DFT results

4H-SiC (space group P63mc)
functional: LDA
energy relative to the P3m1 structure: 0.03 meV/atom